Calculated properties

monoclinic PbSeO3 (P2_1/m), biaxial ε_∥ = -0.8%, (001) plane / rVV10 / longest distance from Se to its first shell of neighbours: 1.751 Å / strain normal to the (001) plane: 0.601 %
monoclinic ordered WS0.5Se1.5 (C2/m), biaxial ε_∥ = +2%, (100) plane / r2SCAN+D3(BJ) / longest distance from Se to its first shell of neighbours: 2.554 Å / strain normal to the (100) plane: -0.777 %
orthorhombic ZnCdSSe (Pmm2), biaxial ε_∥ = +1%, (010) plane / PBE / longest distance from Se to its first shell of neighbours: 2.665 Å / strain normal to the (010) plane: -0.806 %
Rb2GeSe3 (C2/m), -1.6% uniaxial strain along [001] / PBEsol / longest distance from Se to its first shell of neighbours: 2.441 Å / mean transverse strain: 0.332 %
orthorhombic FeTeSe (Pmn2_1), biaxial ε_∥ = +1%, (001) plane / PBE / longest distance from Se to its first shell of neighbours: 2.781 Å / strain normal to the (001) plane: -0.319 %
MnSe (Cmc21) / PBEsol / longest distance from Se to its first shell of neighbours: 2.472 Å
monoclinic ZrSSe (C2/m), -0.75% uniaxial strain parallel to [010] / PBE+D3(BJ) / longest distance from Se to its first shell of neighbours: 2.694 Å / mean transverse strain: 0.128 %
orthorhombic ordered Sn0.5Ge0.5Se (Pmc2_1) / rVV10 / longest distance from Se to its first shell of neighbours: 2.872 Å
monoclinic GeCSe4 (C2/m), under an applied pressure of 6 GPa / PBEsol / longest distance from Se to its first shell of neighbours: 2.608 Å / change in volume: -23.72 %
alpha-Bi2SeO5, +1% uniaxial strain parallel to [001] / PBE+D3(BJ) / longest distance from Se to its first shell of neighbours: 1.755 Å / mean transverse strain: -0.306 %
HfNbSe4 (P2/m), at 3 GPa / r2SCAN+D3(BJ) / longest distance from Se to its first shell of neighbours: 2.631 Å / change in volume: -6.417 %
Sn4S7Se (Cm), +2% uniaxial strain along [001] / PBE+D3(BJ) / longest distance from Se to its first shell of neighbours: 2.723 Å / mean transverse strain: -0.596 %
orthorhombic Cd3SeTe2 (Imm2), biaxial ε_∥ = +0.75%, (001) plane / PBEsol / longest distance from Se to its first shell of neighbours: 2.677 Å / strain normal to the (001) plane: -1.065 %
orthorhombic SnHf2Se6 (Immm), under an applied pressure of 2 GPa / PBE / longest distance from Se to its first shell of neighbours: 3.076 Å / change in volume: -2.850 %
monoclinic Pb4SSe2Te (Cm), biaxial ε_∥ = +0.75%, (100) plane / PBEsol / longest distance from Se to its first shell of neighbours: 3.105 Å / strain normal to the (100) plane: -0.832 %
orthorhombic HFeSe2 (Pnnm), biaxial ε_∥ = +0.8%, (001) plane / PBEsol / longest distance from Se to its first shell of neighbours: 1.709 Å / strain normal to the (001) plane: -0.529 %
monoclinic Tl3AsSe2S (Cm), under an applied pressure of 8 GPa / PBEsol / longest distance from Se to its first shell of neighbours: 2.403 Å / change in volume: -16.60 %
Cd3Hg3S4Se2 (Cm), +0.8% uniaxial strain along [100] / PBEsol / longest distance from Se to its first shell of neighbours: 2.654 Å / mean transverse strain: -0.295 %
orthorhombic ordered SnS0.8Se0.2 (Immm) / PBE / longest distance from Se to its first shell of neighbours: 3.008 Å
Ge3SSeTe (P3m1), -1.5% biaxial strain in the (11-20) plane / PBE (remark: doubtful) / longest distance from Se to its first shell of neighbours: 3.085 Å
monoclinic ordered WSe1.25Te0.75 (Cm), biaxial ε_∥ = +0.8%, (100) plane / PBE+D3(BJ) / longest distance from Se to its first shell of neighbours: 2.558 Å / strain normal to the (100) plane: -0.330 %
orthorhombic ordered Mo0.75W0.25Se2 (Imm2), biaxial ε_∥ = +2.4%, (010) plane / PBE+D3(BJ) / longest distance from Se to its first shell of neighbours: 2.551 Å / strain normal to the (010) plane: -0.928 %
orthorhombic Cd4PbSe5 (Imm2), biaxial ε_∥ = +1.5%, (010) plane / PBE / longest distance from Se to its first shell of neighbours: 3.003 Å / strain normal to the (010) plane: -1.645 %
orthorhombic ZnCd3Te2Se2 (Cmm2) / PBE / longest distance from Se to its first shell of neighbours: 2.725 Å
PbGeSSe (Pm), +1.2% biaxial strain in the (001) plane / rev-vdW-DF2 / longest distance from Se to its first shell of neighbours: 3.230 Å / strain normal to the (001) plane: -0.577 %
orthorhombic GeSc2Se2Te2 (Imm2) / PBE / longest distance from Se to its first shell of neighbours: 2.898 Å
Cs2CuNbSe4 (Fddd), +4.5% uniaxial strain along [001] / PBEsol / longest distance from Se to its first shell of neighbours: 2.424 Å / mean transverse strain: -0.891 %
monoclinic SbSeS (C2/m), under an applied pressure of 1 GPa / PBE+D3(BJ) / longest distance from Se to its first shell of neighbours: 2.808 Å / change in volume: -2.948 %
KCu2VSe4 (Ama2), -3% biaxial strain in the (100) plane / PBE / longest distance from Se to its first shell of neighbours: 2.428 Å / strain normal to the (100) plane: 2.359 %
monoclinic Zn2Pb4SeTe5 (Pm), +0.5% uniaxial strain parallel to [100] / PBE / longest distance from Se to its first shell of neighbours: 3.180 Å / mean transverse strain: -0.117 %
monoclinic ordered In2S2.5Se0.5 (C2), biaxial ε_∥ = +0.8%, (010) plane / PBE / longest distance from Se to its first shell of neighbours: 2.790 Å / strain normal to the (010) plane: -0.805 %
monoclinic Zn5Mg3SSe7 (Pm), biaxial ε_∥ = +3%, (010) plane / PBE / longest distance from Se to its first shell of neighbours: 2.673 Å / strain normal to the (010) plane: -2.031 %